First-principles data

r²SCAN run on BaLa2In2O7 [P42/mnm] finished: bulk modulus = 135 GPa
r²SCAN run on MgCoRuSn intermetallic [F4̄3m] finished: bulk modulus = 136 GPa
r²SCAN run on BaMgAgAu intermetallic [R3m] finished: bulk modulus = 41 GPa
r²SCAN run on ZrGaAl2 [I4/mmm] finished: bulk modulus = 111 GPa